free-standing (110) slab of monoclinic (P21/c) Hf0.5Zr0.5O2 with 8 cation layers, alternating Hf and Zr planes, 4 H2O adsorbed per 38 Å² cell on each surface | one-shot HSE06 on r2SCAN+rVV10 orbitals and geometries (remark: not checked against measurements; some molecules are loosely bound and turn easily; sensitive to the arrangement of H) | ionisation potential shift relative to the clean slab (measured from the bulk valence band maximum, averaged over the two faces) 0.60 eV
slab model of the orthorhombic Pca21 ZrO2 (111) surface (free-standing, 3 cation layers), top and bottom surfaces each with 4 adsorbed H2O per 46 Å² cell, polar direction c | one-shot HSE06 on r2SCAN+rVV10 orbitals and geometries (remark: not checked against measurements; some molecules are loosely bound and turn easily; sensitive to the arrangement of H) | ionisation potential shift relative to the clean slab (measured from the bulk valence band maximum, averaged over the two faces) -1.46 eV
slab model of the orthorhombic Pca21 HfO2 (101) surface (free-standing, 8 cation layers), top and bottom surfaces each with 1 adsorbed H2O per 36 Å² cell, polar direction c | one-shot HSE06 on r2SCAN+rVV10 orbitals and geometries (remark: not checked against measurements; it may have no barrier to the lower form; sensitive to the arrangement of H; only metastable) | ionisation potential shift relative to the clean slab (measured from the bulk valence band maximum, averaged over the two faces) 0.23 eV